DFT results

Q: What does PBE give for a (10-10)-oriented surface of trigonal PbSi5C6 (P31m) (14.4 Å film)?
A: The E_surf is 2.29 J m⁻².